At the r2SCAN level, an O atom (bonded to 1 In, 1 Ga and 1 Zn at 1.86 to 2.13 Å) in a-InGaZnO4 cooled at a rate of 3 × 10¹² K/s (pristine, quenched model 4) (remark: such values missed their lab check; a learned potential made the glass; the sign means little, as η is near 1) shows an oxygen-17 quadrupolar coupling C_Q of 2.87 MHz and a η_Q of 0.96.

At the HSE06 level, the Σ27 (115)[1-10] symmetric tilt grain boundary in diamond-cubic C (remark: not checked against measurements; a lower structure may exist) shows an interfacial work of separation of 8.36 J/m2.